DFT results

1. ML WS₂ atop polar ML CuGaP₂Se₆, 2×2 stacked on 1×1, lattice mismatch accommodated by straining the polar layer, when its dipole moment, initially directed away from WS₂, is reversed: optB86b-vdW (remark: not checked against measurements; sensitive to the choice of valence shells) (E_final − E_initial)/A -1.61 meV Å⁻²